DFT results

crystal  space group  case  theory  remark  result
BaNiO3-type TiBaSe$_3$  -  uniaxial strain ε = -2% along [0001]  PET-OMAD-S (machine-learned potential)  -  E$_{strain}$ 2.686 meV per atom; uniaxial stress (+ tensile, − compressive) -1.783 GPa
double perovskite NbCoSr$_2$O$_6$  #225  -  vdW-DF3-opt2  doubtful  electron effective mass 0.51 m0
Au$_3$Ni$_4$Cr  #139  -  GGA-PBEsol  -  mass density 13.91 g/cm³; avg. NN distance r$_{NN}$ 2.589 Å; length of lattice vector a 3.842 Å; cell length c 14.20 Å; average distance from the Ni site to its 12 nearest neighbors 2.650 Å
ordered Ba$_{0.5}$Sr$_{0.5}$Cl$_2$  #123  (110)-plane biaxial strain: +0.8%  mBJ  -  orientationally averaged effective hole mass (harmonic average) 1.458 m0